DFT results

HSE06 run on triclinic Mg2Hg4SeS5 in P1 finished: average volume per atom = 25.4 Å^3/atom